DFT results

At the DFT (r2SCAN) level, the (107) surface of La3Rh4P4 [Immm] shows a work function φ of 3.5 eV. At the DFT (r2SCAN) level, a (110)-oriented ZrZnGe2 surface [P4/nmm, no. 129] shows a work function φ of 4.2 eV. At the r2SCAN+rVV10 level, a (11-22)-oriented PaAu2 surface [P6/mmm, no. 191] shows a work function φ of 3.8 eV. At the r2SCAN+rVV10 level, a (211)-oriented Cr3Si-type Mo3Pt surface shows a work function φ of 4.6 eV. According to DFT (r2SCAN), a (001)-oriented CeCoAl4 surface [Pmma, no. 51] has a work function φ of 3.1 eV. According to r2SCAN+rVV10, a (101)-oriented Y2SiP surface [Cmcm, no. 63] has a work function φ of 3.6 eV. According to DFT (r2SCAN), the (10-3) surface of Zr9O2N4 [C2/m] has a work function φ of 3.1 eV. At the DFT (r2SCAN) level, a (201)-oriented AuBe surface [P213, no. 198] shows a work function φ of 5.0 eV. According to DFT (r2SCAN), a (013)-oriented RuIr2 surface [Immm, no. 71] has a work function φ of 5.3 eV. At the DFT (r2SCAN) level, a (0001)-oriented Zr4SiC2 surface [P63/mmc, no. 194] shows a work function φ of 4.5 eV. At the DFT (r2SCAN) level, a (001)-oriented Zr2RhAu3 surface [P4/mmm, no. 123] shows a work function φ of 4.5 eV. According to r2SCAN+rVV10, a (201)-oriented LiSn3Te4 surface [Cmmm, no. 65] has a work function φ of 4.7 eV. At the DFT (r2SCAN) level, a (10-14)-oriented ThHfN2 surface [R-3m, no. 166] shows a work function φ of 2.0 eV. At the DFT (r2SCAN) level, a (211)-oriented Nb6RhPd surface [Pm-3, no. 200] shows a work function φ of 3.9 eV. At the DFT (r2SCAN) level, a (101)-oriented Nb4GaB surface [P4/mcc, no. 124] shows a work function φ of 3.7 eV. At the r2SCAN+rVV10 level, a (102)-oriented ThCr2Si2-type SrPd2Sb2 surface [I4/mmm, no. 139] shows a work function φ of 3.6 eV. According to DFT (r2SCAN), a (010)-oriented Hf2ZrO surface [Cc, no. 9] has a work function φ of 3.7 eV. According to DFT (r2SCAN), the (0001) surface of Er3Mn2Co7 [R-3m] has a work function φ of 2.9 eV. According to DFT (r2SCAN), the (110) surface of Cu7Sb [P21/m] has a work function φ of 4.7 eV. At the DFT (r2SCAN) level, a (0001)-oriented Ti3C2Bi surface [P63/mmc, no. 194] shows a work function φ of 4.8 eV. According to DFT (r2SCAN), a (110)-oriented TiV2N surface [P4/nmm, no. 129] has a work function φ of 4.1 eV. At the r2SCAN+rVV10 level, a (010)-oriented Ca3Bi2O surface [Pbam, no. 55] shows a work function φ of 2.1 eV. According to DFT (r2SCAN), a (001)-oriented HfCuSi surface [Pnma, no. 62] has a work function φ of 4.6 eV. According to DFT (r2SCAN), a (100)-oriented DyRhSb surface [Pnma, no. 62] has a work function φ of 2.6 eV.